First-principles data

- the reaction Ti(N(CH3)2)2(NH3)* → Ti(N(CH3)2)2* + NH3* on N/Ti-terminated TiN(100): optB88-vdW//rev-vdW-DF2 (remark: this method puts whole depositions too far uphill) energy of reaction with all species adsorbed separately 0.02 eV
- *NiCl<sub>2</sub> + *SiH<sub>3</sub> → *NiCl + *SiH<sub>3</sub>Cl on the mixed Ni/Si-terminated NiSi(111) surface: optB88-vdW//rev-vdW-DF2 (remark: this method puts whole depositions too far uphill) energy of reaction with all species adsorbed separately 0.54 eV
- reaction Ru(PhEt)(chd)* + O* → Ru(cyclo[CH2CHCHCHCHCH])(PhEt)* + OH* on Ru(10-15), PhEt: ethylbenzene, chd: 1,3-cyclohexadiene: rev-vdW-DF2 (remark: this method puts whole depositions too far uphill; a bond is so stretched that an adsorbate may be little more than its pieces) energy of reaction with all species adsorbed separately -0.05 eV
- reaction Co(CO)* → Co* + CO* on Co/Si-terminated CoSi(100) precovered with 13.7 Si per nm², 1.17 nm² cell: optB88-vdW//rev-vdW-DF2 (remark: this method puts whole depositions too far uphill; an adsorbed state may be short-lived) energy of reaction with all species adsorbed separately 1.21 eV
- dissociation step *CH<sub>3</sub>N(C)CH<sub>2</sub> → *CH<sub>3</sub>NC + *CH<sub>2</sub> on the (110) facet of CoAl terminated by both Al and Co: RPBE//rev-vdW-DF2 (remark: not checked against measurements) energy of reaction with all species adsorbed separately -0.17 eV
- O-transfer step from adsorbed CH<sub>3</sub>C(N)CH<sub>2</sub>O to the Cu(111) surface, CH<sub>3</sub>C(N)CH<sub>2</sub>O* → CH<sub>3</sub>C(CH<sub>2</sub>)N* + O*: optB88-vdW//rev-vdW-DF2 (remark: not checked against measurements) energy of reaction with all species adsorbed separately 0.53 eV
- Cl-transfer step from adsorbed AlH<sub>3</sub>Cl to the Mo(110) surface, AlH<sub>3</sub>Cl* → AlH<sub>3</sub>* + Cl*: r²SCAN+rVV10//rev-vdW-DF2 (remark: this method puts whole depositions too far uphill; a bond is so stretched that an adsorbate may be little more than its pieces) energy of reaction with all species adsorbed separately -0.49 eV
- amorphous SiO2 with 4.1 OH per nm², reaction [CH3O3S]* + HfCl4 → Cl* + [CH3O3S]HfCl3 at a full inhibitor layer of methanesulfonic acid (bound by MeSO3H + OH* → CH3SO3* + H2O; 3.4 per nm²), less one molecule per cell,, 1.45 nm² cell: r²SCAN+rVV10 (remark: not checked against measurements; one patch of a glass that a learned potential made; the slab has a lower form) ΔE<sub>rxn</sub> (separated reactants → adsorbed products) -0.79 eV
- CCC(a) → C2(a) + C(a), NiSi<sub>2</sub>(111), Si termination: optB88-vdW//rev-vdW-DF2 (remark: not checked against measurements) energy of reaction with all species adsorbed separately 0.85 eV
- bare (110) face of tungsten, reaction HfCl4 → HfCl3* + Cl* at a full inhibitor layer of pyridine (bound by pyridine → C5H4N* + ½ H2; 4.7 per nm²), less one molecule per cell,, 1.48 nm² cell: r²SCAN+rVV10 (remark: not checked against measurements; the inhibitors move aside, over an unknown barrier) ΔE<sub>rxn</sub> (separated reactants → adsorbed products) -1.41 eV
- surface reaction SiClCH₃* → SiCH₃* + Cl* on the Ni-terminated δ-Ni₂Si(100) surface (axes b < a < c): RPBE//rev-vdW-DF2 (remark: not checked against measurements) energy of reaction with all species adsorbed separately -0.20 eV
- the reaction C2H2* + O* → CHC* + OH* on Ir(111): RPBE//rev-vdW-DF2 (remark: not checked against measurements) energy of reaction with all species adsorbed separately 0.81 eV